| Compound | Space group | Theory | Result |
|---|---|---|---|
| HfRuP | #189 | r²SCAN | incompressibility 235 GPa |
| Ni$_{2}$Rh$_{3}$Pt$_{4}$ | #12 | r²SCAN | unsigned on-site spin magnetic moment (Ni, w/ SOC) 1.00 μB; unsigned on-site spin magnetic moment (Pt, w/ SOC) 0.31 μB; net spin moment μ$_{S}$ from a spin-orbit calculation 5.22 μB per formula unit |
| RbKMg$_{2}$H$_{6}$ | #123 | r²SCAN | effective mass of electrons 0.37 m₀ |
| Fr$_{2}$KSbI$_{6}$ | #225 | r²SCAN+rVV10 | mean Bader basin volume V$_{Bader}$ of Fr 51.9 Å^3; mean Bader basin volume V$_{Bader}$ of K 20.0 Å^3; mean Bader basin volume V$_{Bader}$ of Sb 22.0 Å^3; mean Bader basin volume V$_{Bader}$ of I 56.4 Å^3 |
| Hf6AlN | R-3 | r²SCAN | elastic stiffness constant C$_{11}$ 213 GPa; elastic stiffness constant C$_{12}$ 87.5 GPa; elastic stiffness constant C$_{13}$ 80.5 GPa; elastic stiffness constant C$_{33}$ 258 GPa; elastic stiffness constant C$_{44}$ 53.1 GPa; elastic stiffness constant C$_{14}$ 10.7 GPa |
| Na$_{3}$CeY$_{2}$O$_{6}$ | #12 | r²SCAN+U | number of electrons in occupied 5d states per Ce atom 1.3; VBM-referenced center of mass of the occupied Ce 5d partial DOS -4.91 eV; number of electrons in occupied 4f states per Ce atom 1.2; VBM-referenced center of mass of the occupied Ce 4f partial DOS -0.51 eV; number of electrons in occupied 4d states per Y atom 1.2; VBM-referenced center of mass of the occupied Y 4d partial DOS -4.82 eV |
| LaAuIn$_{2}$ | #63 | r²SCAN | product of resistivity and electron mean free path along the least favourable axis 31.8 ×10⁻¹⁶ Ω m² |
| CaMg2SnCl8 | P2/m | r²SCAN | non-SOC r2SCAN band gap 3.81 eV |
| BaSrAsBr | R3m | r²SCAN+rVV10 | modulus of the strontium nuclear quadrupole coupling e²Qq/h 30.3 MHz; maximum strontium nuclear quadrupole resonance (NQR) frequency 5.05 MHz; electric field gradient V$_{zz}$ at As 3.61 ×10²¹ V/m²; asymmetry parameter η of the As EFG tensor 0.00; modulus of the arsenic nuclear quadrupole coupling e²Qq/h 27.1 MHz; maximum arsenic nuclear quadrupole resonance (NQR) frequency 13.6 MHz |
| Ag$_{3}$Ga$_{7}$ | #12 | r²SCAN | density of states at the Fermi level 0.31 per eV per atom |
| CsBrF$_{4}$ (cesium tetrafluorobromate) | #71 | r²SCAN | effective mass of electrons 6.10 m₀ |
| SrMg$_{3}$Ni | #221 | r²SCAN | electric field gradient V$_{zz}$ at Sr 0.00 ×10²¹ V/m²; electric field gradient V$_{zz}$ at Mg -2.89 ×10²¹ V/m²; asymmetry parameter η of the Mg EFG tensor 0.00; modulus of the magnesium nuclear quadrupole coupling e²Qq/h 13.9 MHz; maximum magnesium nuclear quadrupole resonance (NQR) frequency 4.17 MHz; electric field gradient V$_{zz}$ at Ni 0.00 ×10²¹ V/m² |
| Fr2NaMoBr6 | Fm-3m | r²SCAN+U+rVV10 | magnetization M 0.00 μB/atom |
| CuAl$_{2}$ (copper dialuminide) | #139 | r²SCAN | number of electrons in occupied 3d states per Cu atom 9.7; Cu 3d-band center vs. E$_{F}$ (occupied states) -4.02 eV; number of electrons in occupied 3p states per Al atom 2.3; Al 3p-band center vs. E$_{F}$ (occupied states) -4.52 eV |
| CuInHfSe$_{2}$S | #63 | r²SCAN | heat of formation -1.00 eV per atom |
| NiRhBO$_{5}$ | #2 | r²SCAN+U | d ln μ/d ln V of the magnetic moment μ 1.26; bulk modulus (K) 166 GPa |
| Nb$_{6}$PdAu | #200 | r²SCAN | heat of formation -0.14 eV per atom |
| Zr$_{6}$SnSb$_{2}$ | #189 | r²SCAN | volume 22.9 Å3/atom |
| CsLiNpCl$_{6}$ | #163 | r²SCAN+rVV10 | energy separation to the next valence band of the same spin 0.00 eV; energy distance to the opposite-spin VBM 1.15 eV |
| CsAgThS3 | Cmcm | r²SCAN+rVV10 shifted to the HSE06 gap | n$_{a}$(589 nm) 2.48; n$_{b}$(589 nm) 2.27; n (E ∥ c, λ = 589 nm) 2.47 |
| LaIr | #194 | r²SCAN | incompressibility 100 GPa |
| YNi$_{5}$Zn$_{7}$ | #44 | r²SCAN | electric field gradient V$_{zz}$ at Y 3.54 ×10²¹ V/m²; asymmetry parameter η of the Y EFG tensor 0.10 |
| Ca$_{2}$Ir$_{3}$ZnGe$_{4}$ | #115 | r²SCAN | modulus of the zinc nuclear quadrupole coupling e²Qq/h 6.58 MHz; maximum zinc nuclear quadrupole resonance (NQR) frequency 1.97 MHz |
| Ni$_{8}$Ga | #139 | r²SCAN | incompressibility 211 GPa |
| Ba$_{2}$LaNpO$_{6}$ | #14 | HSE06 | calculated E$_{gap}$ 3.15 eV |
| MgV4Ir5 | P4/mmm | r²SCAN | magnetization M 0.17 μB/atom |
| CoCrV$_{4}$O$_{12}$ | #1 | r²SCAN+U | elastic stiffness constant C$_{24}$ 5.5 GPa; elastic stiffness constant C$_{25}$ -6.3 GPa; elastic stiffness constant C$_{26}$ 13.5 GPa; elastic stiffness constant C$_{34}$ 1.7 GPa; elastic stiffness constant C$_{35}$ 11.5 GPa; elastic stiffness constant C$_{36}$ -6.2 GPa |
| HgPSeS$_{2}$ | #2 | r²SCAN+rVV10 shifted to the HSE06 gap | zero-frequency electronic refractive index 2.61; high-frequency dielectric constant 6.83; real part of the complex refractive index at 589 nm 2.83; Δn(λ → ∞) 0.445; birefringence Δn at 589 nm 0.536; direct absorption edge (α = 1 μm⁻¹) 2.72 eV |
| BaMnF$_{4}$ (barium manganese fluoride) | #36 | GW (G₀W₀@r²SCAN) | calculated E$_{gap}$ 6.42 eV |
| MgV$_{6}$O$_{5}$F$_{19}$ | #1 | r²SCAN+U+rVV10 | m$_{dh}$* 12 m₀; effective density of states for holes at T = 300 K 9.9e+20 cm⁻³; energy separation to the next valence band of the same spin 0.03 eV |
| Pt5AlGe | P4/mmm | r²SCAN | ε$_{1}$ at 633 nm -4.4; imaginary part of the dielectric function at 633 nm 34 |
| C$_{20}$H$_{11}$Br$_{2}$NO$_{2}$ | #2 | HSE06 | calculated minimum vertical gap between the valence and conduction bands 2.58 eV; calculated band gap in the presence of spin-orbit coupling 2.51 eV |